DFT results

Q: What does DD-PBE0 on HSE06 geometries give for a C_O-Ti_Zr pair in monoclinic zirconium(IV) oxide (P2₁/c, monoclinic) (charge +1, spin 1/2, on the O site with 3 Zr at a mean 2.09 Å, about C1 symmetry, nucleus: Zr with 6 O at 2.04 to 2.28 Å and 1 C at 2.39 Å, 2.39 Å from the atom with the most spin) (remark: hardly checked against measurements for such a metal; this charge is never the stable one; the isotropic part lacks core polarization)?
A: The axial hyperfine parameter b of ⁹¹Zr (defined by A∥ = a + 2b) is -2.62 MHz.

Task: estimate the HSE result for an Al_Zr-Hᵢ pair in ordered Hf₀.₅Zr₀.₅O₂ (Pc, monoclinic) (polar orthorhombic phase, Hf and Zr in alternate (001) planes, charge +1, spin 1/2, about C1 symmetry, nucleus: Zr with 7 O at 2.04 to 2.25 Å, 2.04 Å from the atom with the most spin) (remark: a lower, rearranged state exists; the isotropic part lacks core polarization).
Answer: axial hyperfine parameter b of ⁹¹Zr (defined by A∥ = a + 2b) 0.65 MHz